- beta-gallium(III) oxide in C2/m, #12, nearest-neighbor Vac<sub>O</sub>–C<sub>O</sub> pair, lowest formation energy configuration for each q: DD-r2SCAN (remark: not checked against measurements) minimum principal component of the elastic dipole tensor, charge state +2, Fermi level at the valence band maximum (positive for expansion) -0.3 eV, middle eigenvalue of the elastic dipole tensor, charge state +2, E<sub>F</sub> at the valence band maximum (positive for lattice expansion) 10.6 eV, largest principal elastic dipole component, q = +2, Fermi level referenced to and set at the VBM (positive sign for lattice dilation) 15.0 eV